Relaxed structures from a DFT study of N on O's site next to a vacancy of O in HfO2 (P21/c)

They can include metastable forms and reference structures, such as a clean host or a free molecule. Learned potentials proposed many of the starting structures, and made any amorphous part.

A periodic cell (Hf48NO94, charge -2, net moment 1 μB), relaxed in HSE06:
143
Lattice="-4.2489 10.3633 -5.2169 4.2489 10.3633 5.2169 11.0918 -5.1816 -5.2374" pbc="T T T"
Hf 7.665 5.34 -8.994
O 6.135 6.506 -7.963
O 6.667 3.845 -7.739
O 6.649 9.015 -7.734
O 8.487 0.872 -7.036
O 8.45 6.033 -7.047
O 3.356 6.059 -7.017
O 8.474 11.215 -7.039
Hf 5.073 4.959 -6.768
Hf 5.092 10.146 -6.758
Hf 7.294 2.369 -6.328
Hf 7.308 7.54 -6.336
Hf 2.185 7.561 -6.304
O 9.021 -1.717 -6.034
O 3.893 3.469 -6.01
O 9.011 3.457 -6.036
O -1.179 8.635 -6.027
O 3.91 8.648 -6.03
O 9.024 8.63 -6.043
O 10.887 -3.896 -5.368
O 10.842 6.441 -5.358
O 10.848 11.618 -5.356
O 5.731 1.258 -5.34
O 10.848 1.264 -5.349
O 0.631 6.433 -5.333
O 5.733 6.44 -5.347
O 0.63 11.617 -5.336
O 5.719 11.621 -5.347
O 6.21 3.923 -5.124
O 1.118 9.109 -5.106
O 6.223 9.116 -5.125
O 8.046 1.715 -4.432
O 2.938 6.91 -4.417
O 8.04 6.901 -4.431
O -2.178 12.071 -4.429
O 2.936 12.08 -4.422
O 8.04 12.09 -4.446
Hf 9.771 -2.384 -4.155
Hf 9.765 7.987 -4.154
Hf 9.833 13.258 -4.203
Hf 4.628 2.8 -4.14
Hf 9.765 2.806 -4.15
Hf -0.474 7.99 -4.133
Hf 4.662 7.996 -4.147
Hf -0.482 13.158 -4.135
Hf 4.656 13.169 -4.138
Hf 6.874 0.217 -3.706
Hf 11.995 0.221 -3.716
Hf 1.756 5.406 -3.692
Hf 6.865 5.394 -3.713
Hf 11.988 5.397 -3.703
Hf 1.755 10.576 -3.696
Hf 6.891 10.604 -3.72
Hf 11.985 10.604 -3.722
Hf 6.872 15.754 -3.691
O 8.592 -0.874 -3.427
O 3.476 4.321 -3.409
O 8.577 4.305 -3.428
O -1.647 9.478 -3.416
O 3.476 9.491 -3.418
O 8.594 9.495 -3.433
O 8.522 14.643 -3.369
O 3.476 14.669 -3.426
O 5.319 1.338 -2.73
O 10.42 1.328 -2.74
O 0.2 6.525 -2.716
O 5.306 6.519 -2.737
O 10.389 6.516 -2.741
O 0.186 11.689 -2.726
O 5.309 11.696 -2.731
O 10.436 11.7 -2.728
O 5.299 16.886 -2.726
O 5.799 -1.334 -2.504
O 10.879 3.844 -2.508
O 0.683 3.878 -2.493
O 5.783 3.85 -2.502
O 0.674 9.035 -2.493
O 5.788 9.026 -2.517
O 10.9 9.023 -2.515
O 0.671 14.192 -2.499
O 5.768 14.207 -2.493
O 2.547 0.906 -1.823
O 7.621 0.872 -1.817
O 7.608 6.045 -1.822
O 2.513 6.07 -1.808
O 12.704 6.064 -1.83
O 2.505 11.239 -1.817
O 7.619 11.235 -1.821
O 2.498 16.397 -1.821
Hf 4.219 -0.219 -1.534
Hf -0.89 4.969 -1.521
Hf 4.225 4.975 -1.521
Hf 9.331 4.967 -1.537
Hf -0.924 10.147 -1.541
Hf 4.225 10.143 -1.529
Hf 9.343 10.156 -1.548
Hf -0.882 15.332 -1.52
Hf 4.206 15.332 -1.529
Hf 1.34 2.372 -1.096
Hf 6.439 2.376 -1.091
Hf 11.57 2.369 -1.089
Hf 11.555 7.549 -1.106
Hf 1.339 7.571 -1.068
Hf 6.439 7.562 -1.097
Hf 1.323 12.732 -1.087
Hf 6.437 12.727 -1.074
Hf 1.303 17.961 -1.121
O 13.278 3.441 -0.844
O 3.048 3.483 -0.799
O 8.153 3.462 -0.813
O 8.167 8.639 -0.825
O 3.041 8.666 -0.791
O 3.041 13.82 -0.808
O 4.886 6.439 -0.121
O 9.982 6.44 -0.129
O 4.858 11.61 -0.114
O 0.239 3.938 0.112
O 5.356 3.919 0.109
O 10.46 3.929 0.103
O 0.22 9.109 0.112
O 5.367 9.103 0.073
O 10.468 9.116 0.1
O 0.241 14.29 0.114
O 5.348 14.289 0.117
O 2.068 6.901 0.812
O 7.191 6.901 0.789
O 12.294 6.898 0.79
O 2.065 12.086 0.798
O 7.174 12.088 0.797
O 2.092 17.25 0.814
Hf 3.813 8.024 1.139
Hf 8.902 7.993 1.071
Hf 3.788 13.174 1.09
Hf 6.006 5.397 1.518
Hf 5.96 10.525 1.567
O 2.603 4.296 1.81
O 2.547 9.47 1.799
O 7.748 9.504 1.789
O 2.608 14.67 1.814
O 4.419 6.459 2.477
O 4.447 11.753 2.499
N 4.913 9.044 2.745
Hf 3.385 10.128 3.733

A periodic cell (Hf48NO94, charge -1), relaxed in HSE06:
143
Lattice="-4.2489 10.3633 -5.2169 4.2489 10.3633 5.2169 11.0918 -5.1816 -5.2374" pbc="T T T"
Hf 7.726 5.37 -8.98
O 6.17 6.505 -8.009
O 6.641 3.847 -7.702
O 6.65 9.023 -7.73
O 8.475 11.228 -7.051
O 8.481 0.869 -7.04
O 3.369 6.062 -7.042
O 8.485 6.052 -7.017
Hf 5.085 4.96 -6.763
Hf 5.085 10.148 -6.755
Hf 7.301 2.374 -6.324
Hf 7.319 7.548 -6.333
Hf 2.19 7.555 -6.312
O 9.021 -1.72 -6.038
O 3.9 3.473 -6.021
O 9.025 3.454 -6.04
O -1.181 8.629 -6.038
O 3.909 8.644 -6.034
O 9.024 8.646 -6.032
O 10.85 1.249 -5.351
O 5.744 6.442 -5.363
O 5.734 1.26 -5.344
O 0.632 6.435 -5.335
O 10.857 6.436 -5.344
O 0.621 11.616 -5.336
O 5.716 11.62 -5.34
O 10.845 11.596 -5.344
O 6.212 3.926 -5.108
O 1.116 9.107 -5.11
O 6.221 9.112 -5.122
O 8.045 12.069 -4.45
O 8.043 1.723 -4.427
O 2.942 6.897 -4.427
O 8.042 6.91 -4.423
O -2.192 12.077 -4.431
O 2.928 12.085 -4.419
Hf 9.77 -2.381 -4.152
Hf 9.765 2.807 -4.15
Hf 9.795 13.211 -4.181
Hf 4.65 2.809 -4.139
Hf -0.462 7.989 -4.137
Hf 4.658 7.992 -4.149
Hf 9.769 7.985 -4.147
Hf -0.478 13.17 -4.14
Hf 4.647 13.171 -4.139
Hf 6.873 0.217 -3.707
Hf 11.984 0.212 -3.716
Hf 1.758 5.396 -3.698
Hf 6.871 5.4 -3.71
Hf 12.003 5.39 -3.698
Hf 1.755 10.577 -3.696
Hf 6.881 10.589 -3.714
Hf 11.983 10.587 -3.718
Hf 6.872 15.757 -3.705
O 8.593 -0.862 -3.43
O 3.473 4.307 -3.411
O 8.583 4.31 -3.428
O -1.604 9.503 -3.416
O 3.481 9.495 -3.424
O 8.592 9.492 -3.425
O 3.47 14.677 -3.42
O 8.567 14.66 -3.409
O 5.308 1.338 -2.731
O 10.414 1.329 -2.743
O 0.194 6.518 -2.724
O 5.307 6.517 -2.74
O 10.415 6.513 -2.736
O 0.194 11.7 -2.722
O 5.306 11.7 -2.727
O 10.427 11.7 -2.738
O 5.303 16.882 -2.732
O 5.79 -1.335 -2.508
O 5.783 3.849 -2.5
O 10.884 3.845 -2.516
O 0.668 3.853 -2.503
O 0.688 9.028 -2.495
O 5.787 9.026 -2.513
O 10.9 9.026 -2.514
O 0.667 14.211 -2.495
O 5.777 14.213 -2.503
O 2.514 0.872 -1.824
O 7.61 0.869 -1.814
O 7.614 6.05 -1.818
O 2.504 6.056 -1.814
O 12.732 6.058 -1.818
O 2.505 11.234 -1.81
O 7.616 11.24 -1.82
O 2.488 16.412 -1.805
Hf 4.221 -0.218 -1.533
Hf -0.895 4.959 -1.525
Hf 4.216 4.961 -1.522
Hf 9.332 4.964 -1.538
Hf 4.224 10.146 -1.535
Hf -0.902 10.15 -1.526
Hf 9.338 10.153 -1.544
Hf -0.891 15.333 -1.52
Hf 4.198 15.34 -1.53
Hf 1.31 2.352 -1.088
Hf 6.435 2.377 -1.089
Hf 11.553 2.37 -1.098
Hf 11.56 7.547 -1.106
Hf 1.324 7.557 -1.088
Hf 6.441 7.558 -1.099
Hf 1.323 12.736 -1.085
Hf 6.437 12.744 -1.092
Hf 1.286 17.986 -1.057
O 3.042 3.474 -0.793
O 8.152 3.461 -0.814
O 13.211 3.479 -0.834
O 3.046 8.641 -0.816
O 8.162 8.642 -0.821
O 3.045 13.82 -0.803
O 4.876 6.439 -0.121
O 9.987 6.439 -0.127
O 4.871 11.619 -0.11
O 0.239 3.911 0.11
O 5.355 3.924 0.114
O 10.452 3.927 0.103
O 0.241 9.102 0.116
O 5.361 9.11 0.084
O 10.469 9.111 0.099
O 0.245 14.279 0.116
O 5.351 14.287 0.11
N 0.217 19.527 0.074
O 2.07 6.894 0.795
O 7.183 6.907 0.792
O 12.307 6.891 0.78
O 2.075 12.079 0.802
O 7.184 12.086 0.789
O 2.078 17.263 0.808
Hf 3.789 7.991 1.075
Hf 8.903 7.989 1.07
Hf 3.787 13.171 1.088
Hf 6.003 5.41 1.536
Hf 6.009 10.576 1.517
O 2.603 4.303 1.81
O 2.613 9.481 1.797
O 7.736 9.502 1.783
O 2.608 14.671 1.805
O 4.423 6.525 2.498
O 4.441 11.704 2.525
O 4.942 9.03 2.66
Hf 3.396 10.134 3.72

A periodic cell (Hf48NO94, charge +1), relaxed in HSE06:
143
Lattice="-4.2489 10.3633 -5.2169 4.2489 10.3633 5.2169 11.0918 -5.1816 -5.2374" pbc="T T T"
Hf 7.686 5.371 -8.991
O 6.156 6.494 -7.989
O 6.655 3.83 -7.7
O 6.646 9.017 -7.739
O 8.459 6.051 -7.07
O 8.503 11.363 -7.076
O 8.496 0.854 -7.029
O 3.362 6.041 -7.047
Hf 5.084 4.974 -6.759
Hf 5.036 10.087 -6.776
Hf 7.319 2.355 -6.288
Hf 2.169 7.539 -6.313
Hf 7.31 7.549 -6.332
O 9.038 -1.75 -6.063
O 3.916 3.477 -6.034
O 9.021 3.461 -6.029
O 3.89 8.617 -6.032
O -1.26 8.672 -6.014
O 9.005 8.668 -6.023
O 10.892 -3.834 -5.38
O 5.743 6.436 -5.356
O 5.696 11.584 -5.362
O 5.737 1.24 -5.327
O 10.852 1.276 -5.349
O 0.603 6.443 -5.332
O 10.847 6.43 -5.344
O 0.619 11.621 -5.328
O 10.815 11.557 -5.301
N 10.998 14.256 -5.254
O 6.222 3.922 -5.108
O 1.083 9.099 -5.113
O 6.212 9.107 -5.128
O 8.073 12.165 -4.58
O 8.044 1.713 -4.416
O 2.941 6.883 -4.443
O 8.054 6.9 -4.437
O -2.165 12.066 -4.427
O 2.932 12.076 -4.422
Hf 9.774 -2.374 -4.163
Hf 9.753 2.806 -4.163
Hf 4.658 2.816 -4.139
Hf -0.492 7.989 -4.138
Hf 4.654 7.985 -4.149
Hf 9.775 7.973 -4.147
Hf -0.462 13.174 -4.115
Hf 4.62 13.185 -4.124
Hf 9.818 13.106 -4.012
Hf 6.849 0.206 -3.698
Hf 11.998 0.228 -3.728
Hf 1.762 5.404 -3.701
Hf 6.876 5.398 -3.711
Hf 11.99 5.352 -3.684
Hf 12.004 10.548 -3.709
Hf 1.748 10.572 -3.698
Hf 6.9 10.583 -3.723
Hf 6.878 15.747 -3.703
O 8.577 14.635 -3.456
O 8.572 -0.885 -3.438
O 3.471 4.299 -3.401
O 8.598 4.32 -3.427
O -1.684 9.482 -3.42
O 3.461 9.466 -3.41
O 8.61 9.514 -3.441
O 3.456 14.679 -3.413
O 5.328 11.702 -2.759
O 5.299 1.344 -2.721
O 10.373 1.292 -2.744
O 0.189 6.515 -2.724
O 5.314 6.53 -2.733
O 10.458 6.487 -2.733
O 0.189 11.696 -2.715
O 10.459 11.666 -2.684
O 5.296 16.873 -2.726
O 5.78 -1.34 -2.5
O 0.685 3.85 -2.51
O 10.884 3.799 -2.498
O 5.793 3.86 -2.495
O 0.643 9.037 -2.502
O 10.895 9.004 -2.503
O 5.81 9.053 -2.532
O 0.654 14.213 -2.478
O 5.766 14.22 -2.515
O 7.662 11.285 -1.885
O 2.513 0.896 -1.842
O 7.599 0.856 -1.814
O 2.524 6.092 -1.835
O 7.622 6.059 -1.82
O 2.514 11.251 -1.831
O 2.472 16.422 -1.796
O 12.711 5.922 -1.719
Hf 4.209 -0.218 -1.522
Hf -0.878 4.967 -1.525
Hf 4.232 4.984 -1.528
Hf 9.319 4.969 -1.535
Hf 9.342 10.131 -1.527
Hf -0.921 10.158 -1.536
Hf 4.225 10.158 -1.549
Hf -0.904 15.332 -1.508
Hf 4.187 15.347 -1.526
Hf 11.348 2.276 -1.142
Hf 1.381 2.417 -1.088
Hf 6.429 2.374 -1.089
Hf 11.566 7.536 -1.083
Hf 1.325 7.567 -1.092
Hf 6.441 7.567 -1.099
Hf 1.316 12.721 -1.077
Hf 6.451 12.757 -1.117
Hf 1.242 17.97 -1.063
O 3.054 3.505 -0.774
O 8.168 3.45 -0.812
O 8.152 8.651 -0.817
O 3.03 13.818 -0.796
O 3.006 8.719 -0.749
O 9.984 6.419 -0.119
O 4.871 6.453 -0.113
O 4.894 11.627 -0.145
O 5.359 3.931 0.123
O 10.489 3.893 0.082
O 0.249 3.961 0.104
O 0.24 9.109 0.13
O 5.357 9.111 0.065
O 10.473 9.084 0.1
O 0.253 14.25 0.127
O 5.356 14.296 0.093
O 2.096 6.865 0.754
O 7.18 6.904 0.79
O 12.295 6.906 0.802
O 2.106 12.004 0.829
O 7.209 12.083 0.751
O 2.028 17.278 0.809
Hf 3.793 7.987 1.077
Hf 8.905 7.973 1.077
Hf 3.802 13.18 1.055
Hf 5.996 5.417 1.54
Hf 6.058 10.572 1.471
O 2.588 4.303 1.835
O 7.754 9.501 1.784
O 2.626 14.663 1.797
O 2.527 9.316 2.016
O 4.415 6.538 2.516
O 4.476 11.707 2.463
O 4.978 9.061 2.632
Hf 3.494 10.292 3.614

A periodic cell (Hf48NO94, charge +2, net moment 1 μB), relaxed in HSE06:
143
Lattice="-4.2489 10.3633 -5.2169 4.2489 10.3633 5.2169 11.0918 -5.1816 -5.2374" pbc="T T T"
Hf 7.603 5.223 -8.829
O 6.131 6.493 -7.922
O 6.641 3.846 -7.707
O 6.659 9.02 -7.746
O 8.557 6.213 -7.25
O 8.497 11.229 -7.079
O 8.463 0.869 -7.03
O 3.346 6.054 -7.028
Hf 5.091 10.143 -6.758
Hf 5.029 4.977 -6.716
Hf 7.293 2.362 -6.285
Hf 2.185 7.58 -6.316
Hf 7.304 7.566 -6.322
O 8.992 3.525 -6.067
O 9.083 -1.757 -6.049
O 3.889 3.464 -6.001
O 3.911 8.647 -6.032
O -1.211 8.652 -6.033
O 9.004 8.676 -6.009
O 10.848 1.257 -5.358
O 10.849 6.429 -5.361
O 5.724 11.614 -5.352
O 5.732 1.25 -5.325
O 5.74 6.439 -5.329
O 0.618 6.47 -5.335
O 10.844 11.596 -5.347
O 0.597 11.67 -5.323
O 6.204 3.92 -5.105
O 1.102 9.137 -5.12
O 6.224 9.098 -5.125
O 8.086 6.836 -4.495
O 8.034 12.041 -4.466
O 8.06 1.719 -4.44
O 2.938 6.903 -4.423
O 2.917 12.102 -4.418
Hf 9.772 2.817 -4.159
Hf -0.468 8.002 -4.155
Hf 9.705 13.12 -4.161
Hf 9.774 -2.37 -4.133
Hf 4.639 2.799 -4.125
Hf 4.656 7.984 -4.145
Hf 9.764 7.985 -4.149
Hf 4.661 13.174 -4.141
Hf -0.211 13.26 -4.072
Hf 6.874 0.213 -3.707
Hf 12.003 0.205 -3.727
Hf 1.761 5.416 -3.714
Hf 6.877 5.39 -3.703
Hf 11.987 5.388 -3.713
Hf 1.782 10.572 -3.697
Hf 6.859 10.562 -3.702
Hf 11.968 10.58 -3.716
Hf 6.876 15.757 -3.716
O -1.631 9.614 -3.51
O 8.599 -0.879 -3.436
O 3.455 4.289 -3.375
O 8.583 4.294 -3.414
O 3.477 9.49 -3.419
O 8.572 9.46 -3.404
O 3.503 14.697 -3.419
O 8.593 14.657 -3.409
O 10.431 1.327 -2.757
O 5.312 1.335 -2.719
O 0.197 6.531 -2.732
O 5.301 6.506 -2.724
O 10.445 6.513 -2.737
O 0.214 11.729 -2.723
O 5.299 11.691 -2.734
O 10.408 11.708 -2.727
O 5.317 16.89 -2.735
O 0.631 3.868 -2.563
O 5.786 -1.317 -2.507
O 5.774 3.848 -2.486
O 10.899 3.846 -2.525
O 0.632 9.048 -2.508
O 5.784 9.023 -2.507
O 10.905 9.033 -2.512
O 5.801 14.207 -2.515
O 0.737 14.261 -2.475
O 7.63 0.871 -1.827
O 2.489 6.024 -1.794
O 7.634 6.079 -1.833
O 12.764 6.053 -1.82
O 2.497 11.222 -1.804
O 7.622 11.248 -1.83
O 2.527 16.44 -1.797
O 2.477 0.921 -1.749
Hf 4.204 -0.19 -1.526
Hf -0.92 5 -1.541
Hf 4.229 4.995 -1.53
Hf 9.341 4.972 -1.538
Hf 4.22 10.149 -1.525
Hf 9.332 10.147 -1.537
Hf -0.89 10.183 -1.548
Hf -0.896 15.324 -1.516
Hf 4.247 15.343 -1.535
Hf 1.202 2.44 -1.239
Hf 6.476 2.372 -1.112
Hf 11.533 2.359 -1.128
Hf 1.321 7.563 -1.089
Hf 6.455 7.572 -1.097
Hf 11.571 7.556 -1.106
Hf 1.341 12.736 -1.068
Hf 6.434 12.734 -1.096
Hf 1.325 17.92 -1.08
O 13.247 3.447 -0.83
O 8.168 3.466 -0.815
O 3.039 8.64 -0.806
O 8.16 8.668 -0.792
O 3.05 13.832 -0.821
N 2.978 3.349 -0.649
O 10.009 6.447 -0.124
O 4.89 6.454 -0.118
O 4.868 11.627 -0.121
O 0.049 1.26 0.015
O 0.282 3.913 0.085
O 10.477 3.921 0.091
O 5.426 3.973 0.124
O 0.242 9.102 0.103
O 5.352 9.118 0.112
O 10.496 9.103 0.098
O 0.236 14.275 0.113
O 5.356 14.312 0.089
O 0.181 19.425 0.117
O 2.088 6.87 0.782
O 7.205 6.939 0.795
O 12.349 6.871 0.772
O 2.066 12.079 0.796
O 7.167 12.083 0.811
O 2.045 17.307 0.829
Hf 3.766 13.187 1.04
Hf 3.793 7.978 1.075
Hf 8.922 8.013 1.081
Hf 6.068 5.462 1.537
Hf 6.002 10.575 1.519
O 2.608 4.19 1.807
O 2.61 9.469 1.829
O 7.722 9.518 1.817
O 2.595 14.696 1.787
O 4.449 6.52 2.495
O 4.396 11.692 2.472
O 4.925 9.036 2.729
Hf 3.346 10.108 3.685

A periodic cell (Hf48NO94, charge +3), relaxed in HSE06:
143
Lattice="-4.2489 10.3633 -5.2169 4.2489 10.3633 5.2169 11.0918 -5.1816 -5.2374" pbc="T T T"
Hf 7.497 5.449 -9.012
O 6.124 6.555 -7.958
O 6.683 3.877 -7.758
O 6.63 9.042 -7.732
O 8.555 6.07 -7.319
O 8.5 11.235 -7.072
O 8.463 0.88 -7.037
O 3.369 6.025 -7.04
Hf 5.059 4.937 -6.736
Hf 5.084 10.166 -6.749
Hf 7.3 2.398 -6.32
Hf 2.246 7.55 -6.34
Hf 7.309 7.56 -6.337
O 9.011 3.538 -6.107
O 9.007 -1.702 -6.043
O 3.892 3.441 -6.009
O 3.931 8.636 -6.048
O 9.013 8.641 -6.023
O -1.2 8.654 -5.916
O 10.834 1.255 -5.359
O 5.754 6.429 -5.359
O 10.781 -3.879 -5.344
O 5.729 1.265 -5.328
O 0.638 6.423 -5.334
O 10.882 6.457 -5.308
O 0.721 11.614 -5.32
O 5.742 11.617 -5.344
O 10.885 11.615 -5.35
O 6.206 3.913 -5.126
O 1.152 9.083 -5.122
O 6.239 9.082 -5.126
N -1.906 11.545 -4.745
O 8.048 1.745 -4.451
O 8.114 6.801 -4.541
O 2.942 6.88 -4.443
O 2.963 12.084 -4.403
O 8.056 12.052 -4.449
Hf 9.766 2.813 -4.159
Hf -0.355 7.807 -4.227
Hf -0.442 13.139 -4.166
Hf 9.74 13.143 -4.159
Hf 9.687 -2.325 -4.141
Hf 4.644 2.773 -4.127
Hf 4.662 7.968 -4.148
Hf 9.753 8 -4.135
Hf 4.671 13.17 -4.142
Hf 6.854 0.243 -3.709
Hf 11.979 0.201 -3.696
Hf 1.811 5.362 -3.69
Hf 6.876 5.379 -3.72
Hf 12.009 5.406 -3.689
Hf 1.769 10.604 -3.703
Hf 6.862 10.566 -3.701
Hf 11.966 10.587 -3.703
Hf 6.866 15.756 -3.72
O 8.567 -0.828 -3.428
O 3.483 4.28 -3.395
O 8.595 4.296 -3.421
O 8.551 9.441 -3.381
O 3.431 9.451 -3.42
O 3.477 14.68 -3.411
O 8.61 14.676 -3.434
O 5.267 1.319 -2.697
O 10.423 1.347 -2.745
O 0.237 6.487 -2.72
O 5.31 6.492 -2.743
O 10.435 6.53 -2.726
O 0.19 11.716 -2.694
O 5.294 11.68 -2.732
O 10.399 11.714 -2.727
O 5.31 16.879 -2.724
O 0.31 9.069 -2.628
O 5.781 -1.335 -2.503
O 5.799 3.837 -2.506
O 0.637 3.861 -2.514
O 10.915 3.857 -2.525
O 5.765 9.011 -2.518
O 10.895 9.056 -2.507
O 0.683 14.224 -2.493
O 5.796 14.194 -2.514
O 7.648 6.096 -1.857
O 7.616 0.888 -1.827
O 2.512 6.047 -1.808
O 12.754 6.071 -1.824
O 2.461 11.202 -1.805
O 7.607 11.242 -1.816
O 2.507 16.43 -1.77
Hf 4.189 10.131 -1.561
Hf 4.23 15.314 -1.559
Hf -0.937 4.992 -1.538
Hf 4.229 4.957 -1.524
Hf 9.345 4.975 -1.541
Hf 9.321 10.157 -1.519
Hf -0.889 15.309 -1.53
Hf 4.295 -0.24 -1.43
Hf -0.867 10.268 -1.41
Hf 6.475 2.392 -1.093
Hf 11.554 2.373 -1.116
Hf 1.232 2.488 -1.078
Hf 1.3 7.536 -1.088
Hf 6.449 7.542 -1.106
Hf 11.529 7.569 -1.099
Hf 6.427 12.727 -1.089
Hf 1.349 12.769 -1.08
Hf 1.326 17.933 -1.081
O 2.461 0.835 -0.974
O 13.284 3.449 -0.839
O 3.009 3.455 -0.798
O 8.166 3.491 -0.795
O 2.99 8.637 -0.822
O 3.07 13.811 -0.814
O 8.099 8.714 -0.73
O 4.881 6.434 -0.126
O 9.959 6.457 -0.115
O 4.851 11.6 -0.137
O 0.234 3.909 0.123
O 5.333 3.914 0.116
O 10.491 3.928 0.087
O 0.254 9.12 0.099
O 5.306 9.089 0.069
O 10.445 9.114 0.11
O 0.229 14.284 0.121
O 5.363 14.284 0.101
O 0.226 19.485 0.093
O 2.057 6.868 0.765
O 7.166 6.923 0.814
O 12.267 6.919 0.792
O 2.098 12.092 0.814
O 7.145 12.053 0.873
O 2.031 17.404 0.913
Hf 3.76 7.946 1.063
Hf 8.875 8.013 1.106
Hf 3.799 13.179 1.072
Hf 5.94 10.487 1.406
Hf 6.007 5.397 1.53
O 2.554 4.183 1.822
O 2.64 9.497 1.799
O 2.617 14.719 1.766
O 7.654 9.552 1.958
O 4.429 6.506 2.486
O 4.613 11.682 2.517
O 4.943 9.021 2.706
Hf 3.348 10.132 3.675

A periodic cell (Hf48NO94, charge +2, net moment 1 μB), relaxed in HSE06:
143
Lattice="-4.2489 10.3633 -5.2169 4.2489 10.3633 5.2169 11.0918 -5.1816 -5.2374" pbc="T T T"
Hf 7.631 5.396 -8.986
O 6.162 6.515 -7.965
O 6.662 3.856 -7.745
O 6.63 9.029 -7.732
O 8.564 6.129 -7.267
O 8.497 11.238 -7.073
O 8.458 0.879 -7.044
O 3.367 6.04 -7.039
Hf 5.083 10.155 -6.751
Hf 5.068 4.946 -6.749
Hf 7.296 2.391 -6.323
Hf 2.217 7.545 -6.319
Hf 7.311 7.553 -6.342
O 9.009 3.521 -6.078
O 9.013 -1.712 -6.034
O 3.894 3.445 -6.012
O -1.195 8.634 -5.953
O 3.912 8.644 -6.039
O 9.002 8.661 -6.013
O 10.839 1.25 -5.355
O 5.75 6.434 -5.362
O 10.862 11.607 -5.356
O 10.814 -3.902 -5.341
O 5.729 1.265 -5.332
O 0.612 6.448 -5.319
O 10.867 6.441 -5.346
O 0.731 11.622 -5.334
O 5.742 11.621 -5.347
O 6.207 3.919 -5.125
O 1.125 9.1 -5.102
O 6.227 9.093 -5.124
N -1.897 11.629 -4.777
O 8.096 6.819 -4.519
O 8.05 1.732 -4.449
O 2.94 6.888 -4.44
O 2.972 12.089 -4.414
O 8.056 12.053 -4.449
Hf 9.766 2.814 -4.156
Hf -0.427 7.906 -4.155
Hf 4.662 7.975 -4.153
Hf -0.433 13.154 -4.184
Hf 9.746 13.15 -4.154
Hf 9.712 -2.363 -4.135
Hf 4.639 2.786 -4.128
Hf 9.754 7.989 -4.145
Hf 4.671 13.176 -4.139
Hf 6.863 0.236 -3.708
Hf 11.98 0.206 -3.701
Hf 1.777 5.39 -3.698
Hf 6.875 5.383 -3.721
Hf 12.001 5.399 -3.707
Hf 1.781 10.606 -3.704
Hf 6.866 10.568 -3.703
Hf 11.96 10.578 -3.713
Hf 6.862 15.758 -3.711
O 8.57 -0.855 -3.425
O 3.472 4.3 -3.413
O 8.588 4.294 -3.414
O 8.555 9.442 -3.383
O 3.456 9.466 -3.423
O 3.48 14.683 -3.412
O 8.588 14.664 -3.425
O 5.274 1.323 -2.706
O 10.422 1.34 -2.744
O 0.199 6.503 -2.719
O 5.313 6.501 -2.747
O 10.435 6.519 -2.736
O 0.204 11.706 -2.727
O 5.304 11.688 -2.734
O 10.397 11.701 -2.733
O 5.302 16.883 -2.72
O 5.776 -1.335 -2.493
O 5.789 3.843 -2.512
O 0.631 3.879 -2.516
O 10.911 3.852 -2.52
O 0.508 9.036 -2.549
O 5.775 9.014 -2.514
O 10.89 9.04 -2.504
O 0.68 14.221 -2.499
O 5.79 14.202 -2.504
O 7.621 0.888 -1.832
O 2.505 6.064 -1.823
O 7.644 6.092 -1.849
O 12.756 6.073 -1.833
O 2.488 11.223 -1.815
O 7.609 11.242 -1.812
O 2.499 16.421 -1.79
Hf 4.197 10.134 -1.561
Hf -0.941 4.992 -1.534
Hf 4.22 4.971 -1.54
Hf 9.347 4.976 -1.54
Hf -0.877 10.206 -1.489
Hf 9.323 10.153 -1.522
Hf -0.893 15.307 -1.532
Hf 4.221 15.329 -1.54
Hf 4.291 -0.239 -1.428
Hf 6.477 2.394 -1.102
Hf 11.554 2.371 -1.113
Hf 1.227 2.493 -1.08
Hf 6.449 7.545 -1.107
Hf 1.303 7.551 -1.095
Hf 11.539 7.562 -1.1
Hf 6.43 12.735 -1.089
Hf 1.334 12.752 -1.09
Hf 1.326 17.921 -1.082
O 2.476 0.856 -0.987
O 3.011 3.482 -0.816
O 8.168 3.493 -0.798
O 13.277 3.459 -0.83
O 3.008 8.641 -0.814
O 3.053 13.821 -0.806
O 8.104 8.71 -0.732
O 4.881 6.439 -0.131
O 9.961 6.46 -0.115
O 4.855 11.604 -0.139
O 0.234 3.907 0.127
O 5.342 3.922 0.103
O 10.488 3.932 0.091
O 0.248 9.108 0.107
O 5.318 9.094 0.073
O 10.447 9.112 0.114
O 0.229 14.275 0.115
O 5.353 14.291 0.103
O 0.233 19.461 0.099
O 2.065 6.869 0.776
O 7.167 6.927 0.814
O 12.277 6.902 0.788
O 2.093 12.078 0.8
O 7.142 12.064 0.875
O 2.037 17.326 0.86
Hf 3.761 7.953 1.067
Hf 8.874 8.018 1.109
Hf 3.787 13.183 1.069
Hf 5.939 10.496 1.408
Hf 6.009 5.397 1.525
O 2.554 4.189 1.819
O 2.637 9.497 1.804
O 2.596 14.688 1.786
O 7.658 9.565 1.946
O 4.43 6.509 2.483
O 4.608 11.692 2.511
O 4.944 9.031 2.708
Hf 3.354 10.136 3.69
